Computed values

r2SCAN+rVV10 run on wurtzite-structure Al0.67Sc0.33N containing 4.17 at.% zinc and 4.17 at.% titanium relative to total cations, σ = 0, Al28Sc16Ti2Zn2N48 SQS (one configuration), homogeneous P reversal, wurtzite → h-BN-like → inverted wurtzite finished: mean distance moved by the anions relative to the cations = 1.032 Å, average effective charge carried by an anion during switching = -3.04 e
ωB97M-V//ωB97X-D3(BJ) run on gas-phase dissociative ionization e⁻ + GeMe2 → GeMe⁺ + CH3 + 2 e⁻ (remark: not checked against measurements; a structure keeps a stray imaginary mode) finished: thermochemical threshold at 0 K = 9.63 eV
ωB97X-D3(BJ) run on gaseous BCl3(OH2)⁻, doublet, in loosely held pieces, anion of: aquatrichloroboron finished: shortest B–Cl interatomic distance = 1.863 Å, distance between B and O = 1.415 Å
PBEsol ΔSCF on r2SCAN geometries run on β-silicon nitride, vacancy-carbon pair (V_N–C_Si), charge -1, on the N site with 3 Si at 1.73 to 1.74 Å, atom: N with 1 C at 1.55 Å and 2 Si at 1.72 to 1.73 Å, 1.6 Å from the defect (remark: such values missed their lab check) finished: N 1s core-level shift relative to the same site in the perfect crystal = -0.48 eV, N 1s core-level binding energy shift relative to the average over N sites in the perfect crystal = -0.77 eV
ωB97M-V//ωB97X-D3(BJ) run on dissociative attachment of a free electron to an isolated TaCl molecule to form Ta⁻ and Cl (remark: not checked against measurements; includes a large, rough spin-orbit shift; a ground state's spin is unsure; an atom's spin-orbit lowering may be too small) finished: thermochemical threshold at 0 K = 4.50 eV
PBEsol run on monoclinic ZrO2 (space group P21/c), La migration by the interstitial mechanism, path: the lowest for long-range travel along one line, charge +3 (remark: a rival form or path lies close; not checked against measurements) finished: lowest eigenvalue of the saddle-point elastic dipole tensor relative to the orientation-averaged ground state (positive for lattice expansion) = -12.5 eV, intermediate principal value of the saddle-point elastic dipole tensor relative to the orientation-averaged ground state (positive = expansive) = -8.2 eV, largest principal value of the saddle-point elastic dipole tensor relative to the orientationally averaged ground-state dipole tensor (positive for lattice expansion) = 1.4 eV
HSE06 run on silicon, substitutional bromine impurity (Br_Si) finished: shortest Br–Si bond length, q = +2 = 2.57 Å, bromine displacement from the lattice site in the +2 charge state = 0.11 Å, shortest Br–Si bond length, q = +1 = 2.57 Å, bromine displacement from the lattice site in the +1 charge state = 0.07 Å, shortest Br–Si bond length, q = 0 = 2.56 Å, bromine displacement from the lattice site in the 0 charge state = 0.50 Å
RPBE//rev-vdW-DF2 run on dissociation of adsorbed HCN into adsorbed CH and N on CN-precovered Rh(111) (2.0 CN per nm²), surface cell area 1.01 nm² finished: activation energy (Ea) relative to the adsorbed reactant state = 0.89 eV, reverse barrier height, Eb,rev, from products at infinite separation on the surface = 1.51 eV, change in transition-state energy from the clean surface, with both energies relative to the gas = 0.02 eV
BEEF-vdW on rev-vdW-DF2 geometries run on clean anatase TiO2(101) surface, ordered monolayer of the phosphonic acid C18H39O3P (R-PO(OH)2 → RPO3H* + H*, R = octadecyl, H* on a surface anion) (remark: not checked against measurements; a small difference, which magnifies errors; at one density or more, protons moved, so the layer isn't quite the equation's product) finished: differential reaction energy per molecule from 3.45 to 5.17 molecules/nm² (negative = favorable) = -1.4 eV
dielectric-dependent range-separated hybrid r2SCAN run on Sb_S point defect in suspended monolayer 2H-WS2 (remark: such values missed their lab check) finished: transition level ε(+/0) measured from the VBM = 0.22 eV, transition level ε(+/0) measured down from the CBM = 2.71 eV, (+1/0) transition level referenced to vacuum = -6.21 eV, transition level ε(0/−) measured from the VBM = 1.22 eV, transition level ε(0/−) measured down from the CBM = 1.71 eV, (0/-1) transition level referenced to vacuum = -5.21 eV
rev-vdW-DF2 run on CH3C(O)NC/Ru(0001) finished: shortest C–Ru bond length between adsorbate and surface = 2.02 Å, shortest O–Ru bond length between adsorbate and surface = 2.08 Å, r_max(C–N), adsorbate-internal bonds = 1.34 Å, C–C bond distance in the adsorbate = 1.49 Å, r_max(C–H), adsorbate-internal bonds = 1.10 Å, r(C–O) within the adsorbate = 1.31 Å
DD-PBE0 on HSE06 geometries run on α-quartz SiO2 (space group P3221), Cu on Si's site, charge +1, spin 2, about C2 symmetry, nucleus: Si with 4 O at 1.60 to 1.65 Å, 3.08 Å from the atom with the most spin, mean of 2 alike (remark: a lower, rearranged state exists) finished: Voronoi atomic spin population ρ = -0.002 electrons
B2GP-PLYP-D3(BJ)//ωB97X-D3(BJ) run on dissociative electron ionisation of an isolated GeHI2 molecule giving neutral GeHI, I⁺ and 2 outgoing electrons (remark: not checked against measurements) finished: thermochemical threshold at 0 K = 11.75 eV
ωB97M-V//ωB97X-D3(BJ) run on the gas-phase dissociation Ru(Me-amd)2(CO)2 → Ru(Me-amd)2(CO) + CO, Me-amd: N,N'-dimethylacetamidinato (remark: not checked against measurements) finished: bond dissociation energy at 0 K = 1.65 eV
PBEsol (partly with r2SCAN force constants) + T-matrix and Boltzmann transport run on gallium nitride, silver replacing gallium (Ag_Ga), q = -2, defect density 1×10²⁰ cm⁻³, without phonon-carrier scattering (remark: the same calculation in r2SCAN missed its lab check on dopants that give free carriers; the defect's scattering is probably a little low) finished: lattice thermal conductivity perpendicular to the c axis at 300 K = 88.9 W/m-K, κL ∥ c at 300 K = 86.7 W/m-K
DD-PBE0 on HSE06 geometries run on zinc oxide, ruthenium replacing zinc (Ru_Zn), charge +3, spin 1/2, about Cs symmetry, nucleus: O with 1 Ru at 2.01 Å and 3 Zn at 2.06 to 2.08 Å, 2.01 Å from the atom with the most spin finished: ¹⁷O isotropic hyperfine coupling constant = -3.81 MHz, anisotropic ¹⁷O hyperfine coupling constant b (A∥ = a + 2b) = -9.51 MHz, ¹⁷O nuclear quadrupole coupling e²Qq/h = -3.92 MHz, Voronoi atomic spin population ρ = 0.049 electrons